First-principles data

GdNiC₂ in Cc by DFT-r2SCAN → ΔE_f -0.37 eV atom⁻¹
Ta4Co3 in I-43d by DFT-PBE → ΔE_f 0.10 eV atom⁻¹
Tl₃V₂Br₉ in P6₃/mmc by r2SCAN+U+rVV10 → ΔE_f -1.02 eV atom⁻¹
TlCo₂SbO₆ in P6₃/m, ISPIN = 1 by DFT-r2SCAN → ΔE_f -1.33 eV atom⁻¹
Ir₄Se₃Br₆ in P1 by r2SCAN+D4 → ΔE_f -0.33 eV atom⁻¹
Li₂Mn₃Cl₂F₈ in Cm by DFT-r2SCAN → ΔE_f -2.65 eV atom⁻¹
NiCu₂ZnSb₂ in R3m by DFT-r2SCAN → ΔE_f -0.08 eV atom⁻¹
Lu₃GaO₆ in P2₁/c by DFT-r2SCAN → ΔE_f -3.34 eV atom⁻¹
LiMgRu₄Si₂ in P4/mmm by DFT-r2SCAN → ΔE_f -0.34 eV atom⁻¹
NaMn₂Cl₆ in C2 by DFT-r2SCAN → ΔE_f -1.54 eV atom⁻¹
CrAsS₄ in P2/c by DFT-PBE → ΔE_f -0.31 eV atom⁻¹
Cs₂SiTe₃ in C2/m by DFT-PBE → ΔE_f -0.71 eV atom⁻¹
BaFe2O4 in Imm2 by r2SCAN+U → ΔE_f -2.17 eV atom⁻¹
Li₅Fe₂N₄ in I222 by r2SCAN+rVV10 → ΔE_f -0.51 eV atom⁻¹
Na₃Mn₄Sb₄ in I4mm by DFT-r2SCAN → ΔE_f -0.40 eV atom⁻¹
Sc₂Ta₂Os₂Pt in I4/mmm by DFT-r2SCAN → ΔE_f -0.74 eV atom⁻¹